Calculated properties

According to HSE06 (partly with r2SCAN force constants) + T-matrix and Boltzmann transport, C on In's site in zinc-blende InP (F-43m) (charge -1, C relaxed off the site, no free-carrier scattering) (remark: the same calculation in r2SCAN missed its lab check on dopants that give free carriers; the defect's scattering is probably a little low; rough, as its electronic state depends on the k-points) has a defect concentration n_d that lowers κ_L by 10% at 300 K of 1.7e+18 cm^-3 and a defect concentration n_d that lowers κ_L by 50% at 300 K of 2.5e+19 cm^-3. At the r2SCAN+rVV10 level, SiMe3(NMe2) adsorbed on bare amorphous Al2O3 (coverage 0.90 per nm², intact) (remark: one small patch, and a learned potential made the glass; at best metastable, as a reacted form is lower in r2SCAN+rVV10) shows an E_def(surface) of 0.44 eV, an E(adsorbate in adsorbed geometry) − E(relaxed free adsorbate) of 0.25 eV, an interaction energy between the distorted adsorbate and distorted surface of -2.64 eV and a nonlocal correlation contribution to the adsorption energy (dispersion) of -0.39 eV. At the transition-state theory with Eckart tunneling on ωB97M-V//ωB97X-D3(BJ) level, the gas-phase protolysis ScCp2Cl + CH3OH → Sc(CH3O)CpCl + CpH (remark: this method missed its lab check on rates) shows a log10 of the fraction of collisions leading to reaction at 100 °C (high-pressure limit) of -10.5, a log10 of the fraction of collisions leading to reaction at 200 °C (high-pressure limit) of -9.5, a log10 of the fraction of collisions leading to reaction at 300 °C (high-pressure limit) of -8.9 and a log10 of the fraction of collisions leading to reaction at 400 °C (high-pressure limit) of -8.4. According to DFT (r2SCAN), the Mg_Si-Na_i complex in alpha-quartz silicon(IV) oxide (charge -1, atom: Mg with 4 O at 1.84 to 1.94 Å and 1 Na at 2.63 Å, part of the defect) has a Mg Bader charge q (ground state) of 1.67 e. According to DFT (r2SCAN), a Zn atom (with a share of the trapped electrons; neighbours O at 1.91, 2.01 and 2.07 Å; nearest metal In at 2.54 Å; 3.07 Å from the defect) at interstitial H (charge -1; as a hydroxyl; nearest metals Zn at 2.3 Å, Zn at 2.4 Å, Zn at 2.5 Å, Zn at 2.6 Å and In at 2.8 Å) in In-Ga-Zn oxide (amorphous, 2:1:3 metal atomic ratio) (remark: a learned potential made the glass; metals trap two of the electrons, and in HSE06 such forms are almost never as stable as charge +1; includes a lasting rearrangement of the glass) has an excess s-electron population in the atomic sphere over that of the same atom in the absence of the defect of 0.07. At the rev-vdW-DF2 level, gallium substituting for tin in a free-standing black-phosphorus-like puckered SnSe monolayer shows a charge state with the lowest formation energy at midgap E_F of -1 e. At the rev-vdW-DF2 level, the reaction Al(acac)(CH3)2* → Al(CH3)2* + acac* on Al/Ru-terminated RuAl(110) (acac: acetylacetonate) (remark: this method puts whole depositions too far uphill) shows an energy of reaction with all species adsorbed separately of 0.64 eV. At the HSE06 on r2SCAN geometries level, InSb (space group F-43m) doped with 4.5×10²⁰ cm⁻³ S occupying 3.12% of the Sb sublattice (periodic array of neutral dopants, at the undoped r2SCAN+rVV10 lattice, no spin-orbit coupling) (remark: this method missed its lab check; the Fermi level is uncertain; the sampled k-points may miss some valleys) shows an E_F relative to the VB edge of 1.260 eV and an upward shift of the absorption onset energy of 1.010 eV. According to HISS, an interfacial In dangling bond backed by two P and one O, with H added, in Al2O3 on In-terminated InP(001) (0.3 Å into the InP from interface 2, the lower cation-terminated (001) face of InP against Al2O3) (remark: one site in one model; the defect moves or rebonds away from this site; a lower structure may be missing; not checked against measurements) has a BE w.r.t. free H atom (positive = bound, midgap E_F in InP) of 1.72 eV and a hydrogen binding energy referenced to the isolated atom in the n-type limit (Fermi energy at the CBM of InP, positive if favorable) of 2.57 eV. According to a mean-field microkinetic model on rev-vdW-DF2 (worse than guessing on published processes), thermal ALD of Ni on Ni(111) from Ni(EtCp)2, then O2 (doses: 10 Pa for 2 s then 100 Pa for 10 s, with 5 s purges) (remark: this model missed its lab check; the growth of metal is probably false, as such processes give oxides; may miss an oxide, with no Hubbard U; the model has no sink for the precursor's carbon, so any that stays limits growth; saturation is unsure, as dense layers rebuild the surface; no growth of Ni, with solid C favoured; that may be false, as this functional puts deposition too far uphill) has a net Ni loading per cycle at T = 100 °C of 0.00 atoms/nm². According to DD-PBE0 on HSE06 geometries, the Ba_Hf-Sn_Hf complex in m-hafnium(IV) oxide (charge -1, spin 1/2, about C1 symmetry, nucleus: Sn with 6 O at 1.99 to 2.15 Å, part of the defect, 2.91 Å from the atom with the most spin) has an integrated spin magnetization in the atom's Voronoi volume of -0.004 electrons. According to DFT (r2SCAN), the O impurity in a Σ7 [-111](321) symmetric tilt boundary of FCC Ir (1.21 solute atoms per nm²) (remark: this method missed its lab check) has a minimum segregation energy over all sites, relative to the most stable bulk Ir site (negative if bound) of -1.12 eV. At the PBEsol ΔSCF on r2SCAN+rVV10 geometries level, a surface O atom (bonded to 3 Zr, and to Hf of the adsorbate; 0.9 Å below the adsorbate-free surface's top heavy atom) beside intact adsorbed HfF4 on monoclinic ZrO2(-111) hydroxylated to 4.5 bridged OH groups/nm² (coverage 0.75 per nm²) (remark: its lab check passed, but had no case like this; a bond of the surface opens) shows a binding energy E_b of the oxygen 1s level with respect to the vacuum level of the surface without adsorbates (calibrated to one measured line) of 535.01 eV and an oxygen 1s core-electron binding energy shift (ΔCEBE) from the same level in the substrate of 0.18 eV. At the PBE0-D3(BJ)/SMD//B3LYP-D4 level, the oxidation of the Si–Si bond in the silicon cluster model Si(OH)3-SiH(SiH3)2 by HO2⁻ in aqueous solution (3 further explicit waters, etchant at 1 mol/L, multistep oxidation) (remark: this method missed its lab check) shows a Gibbs free energy of activation ΔG‡ at 25 °C for the greatest climb from the reactants or any previously reached minimum of 43.5 kJ mol⁻¹ and a log₁₀(k_TST/s⁻¹) per bond (25 °C, [etchant] = 1 M) of 5.2. According to rev-vdW-DF2, a bilayer of H-WSTe (S-W-Te from the bottom) in AbA BcB stacking (sites lettered from the bottom, anions in capitals) (remark: not checked against measurements; rough, as the gap is nearly or fully closed) has an electrostatic potential difference (vacuum above minus vacuum below) of 2527.2 mV, an interlayer shear mode of rigid layers of 17.0 cm-1 and an ω_LBM (rigid layers) of 26.2 cm-1. According to r2SCAN+rVV10, diffusion of the Mo vacancy along the coincidence interface of tetragonal MoSi2(110) with two sheets of graphene (matched at 4:13 surface cells, rotated by 13.9°, graphene strained by 2.1% and 1.8%) (remark: the same calculation in r2SCAN missed its lab check; an idealized interface) has an activation energy for migration along [-111] of 2.66 eV, an E_a for in-plane migration perpendicular to [-111] of 2.66 eV, a minimum migration barrier over directions, relative to the bulk value of -3.29 eV and a migration barrier in the easiest direction minus the bulk's, plus the segregation energy of -5.50 eV.